Computed values

According to DFT-PBE, the (11-20) surface of MgSnAs2 (space group R3m) (8.7 Å film) has a computed lowest direct bandgap of 0.564 eV.

At the AM05 level, the (010) surface of PbSi2Ge3 (space group Imm2) (6.1 Å film) (remark: doubtful: it includes the strain energy of another functional's geometry) shows a specific surface energy of 0.92 J/m².

According to DFT-PBEsol, chalcopyrite AgAlSe2 has a mh* (harmonic average over directions) of 0.324 mₑ and a maximum zone-centre vibrational frequency of the computational cell of 352.6 cm-1.

According to DFT-PBE, the (110) surface of Sc3InN4 (space group P4/mmm) (11.4 Å film) has a CBM depth below vacuum of 3.02 eV.

At the DFT-PBEsol level, Mn substituting for Zn in MgZnO2 (space group P3m1) (under +3% of biaxial strain in the (0001) plane, 1 in 9) shows a cell parameter a of 3.365 Å, a c lattice constant of 4.921 Å, an average distance from the dopant site to its 4 nearest neighbors of 2.040 Å and an atomic volume change ΔΩ/Ω0 of 0.389 %.

According to vdW-DF-cx, the (010) surface of CdSb (space group Pbca) (8.3 Å film) has an ionization energy of 4.38 eV.

At the LAK level, BeCd4Se2Te3 (010) (space group Cm, #8) (d_slab = 4.3 Å) shows a computed lowest direct bandgap of 2.512 eV.

At the DFT-PBE level, HfN (10-10) (space group P63/mmc, #194) (d_slab = 5.5 Å) shows a DOS near EF (about ±0.2 eV) of 0.305 states/eV per atom.